Calculated properties

Formula; Space group; Theory; Result
hexagonal Cd2Th; P6/mmm; r²SCAN; "Th 6d orbital occupancy per atom 3.6; Th 6d-band center vs. E_F (occupied states) -1.92 eV; Th 5f orbital occupancy per atom 0.5; Th 5f-band center vs. E_F (occupied states) -1.05 eV; Cd 4d orbital occupancy per atom 9.9; Cd 4d-band center vs. E_F (occupied states) -9.10 eV"
tetragonal ScCuRa2O4; P4/mmm; r²SCAN; "E_hull 0.0 meV per atom; cohesive energy (E_coh) 5.48 eV atom⁻¹; mass density 7.36 g/cm3; formation enthalpy with spin-orbit coupling -2.708 eV atom⁻¹"